Calculated properties

PET-MAD-S 1.6 (machine-learned potential) gives FrAu3S2 in P-3m1 a lowest optical phonon at the zone centre (negative if imaginary) of 35.48 cm⁻¹.

PET-OMat-S (machine-learned potential) gives Cu2 Ge1 S1 Te2 in Imm2, no. 44 (-1.5% uniaxial strain along [001]) a lowest optical phonon at the zone centre (negative if imaginary) of 49.67 cm⁻¹.

DFT (PBEsol) gives Au2 Cu1 Pd6 Zn3 in Cmmm, no. 65 (at 10 GPa) a volume of 13.6 Å³ per atom.

DFT (r2SCAN) gives Ge2 Nb1 Sn1 in Pmc2_1, no. 26 a density of 7.562 g/cm³, a mean distance to the nearest neighbour of 2.637 Å, a lattice constant a of 3.871 Å, a lattice constant b of 5.690 Å, a lattice constant c of 7.116 Å and a mean distance from the Nb site to its 4 nearest neighbours of 2.745 Å.

PBEsol+D3(BJ) gives Mg2 O3 Zn1 in P-6m2, no. 187 (-1% biaxial strain in the (0001) plane) a theoretical smallest direct gap of 2.522 eV.

DFT (r2SCAN) predicts that Nb2 S5 in C2/m, no. 12 (remark: doubtful: it relaxed to a cell whose proportions differ from the given one's by over 8%; without LO-TO splitting) has a top optical phonon of 556 cm⁻¹.

PBEsol+DMFT gives C2 N3 Nb6 O1 in Cm, no. 8 (-2.4% biaxial strain in the (001) plane) a largest lasting moment of a d shell in the paramagnet of 0.053 μB, a largest instantaneous moment of a d shell of 1.637 μB and a mass enhancement of the quasiparticles of 1.065.

DFT (LDA) predicts that Mg2CdTeSe2 in Cc has a mean electron mass of 0.15 electron masses.

DFT (LDA) gives ordered PbSi0.5Ge1.5 in Imm2, no. 44 (remark: doubtful: it includes the strain energy of another functional's geometry) an energy of formation of 0.25 eV per atom.

SOGGA11 gives Ge1 O6 Sn1 Ti1 in P312, no. 149 (on the lattice of SnGeSiO6) a lowest optical phonon at the zone centre (negative if imaginary) of 111.5 cm⁻¹.

DFT (PBEsol) predicts that Ag1 Ga1 Y2 in Fm-3m, no. 225 has a density of states within about 0.2 eV of the Fermi level of 0.839 states/eV per atom, a mean Fermi velocity of 2.389 10⁵ m/s, a Drude plasma energy (mean over directions) of 2.705 eV and a resistivity times mean free path, ρλ (mean over directions) of 21.05 10⁻¹⁶ Ω m².

DFT (LDA) gives Ir1 Mg1 Pb1 Sc1 in F-43m, no. 216 (remark: doubtful: the result may owe much to the strain of another method's geometry) a density of states within about 0.2 eV of the Fermi level of 0.143 states/eV per atom.

rev-vdW-DF2 gives C1 O1 S1 in R3m, no. 160 a theoretical smallest direct gap of 4.701 eV.

MACE-MPA-0 (machine-learned potential) gives Al8 Ni1 Pt3 in Pm-3m, no. 221 a lowest optical phonon at the zone centre (negative if imaginary) of 97.29 cm⁻¹.

TASK predicts that Al1 As3 Ga1 In1 in P3m1, no. 156 (+1.5% uniaxial strain along [0001]) has a theoretical smallest direct gap of 1.113 eV.

hybrid DFT (HSE06) predicts that K1 Na1 O1 in Cmce, no. 64 has a density of 2.179 g/cm³, a mean distance to the nearest neighbour of 2.361 Å, a lattice constant a of 8.751 Å, a lattice constant b of 6.667 Å, a lattice constant c of 8.162 Å and a mean distance from the Na site to its 3 nearest neighbours of 2.261 Å.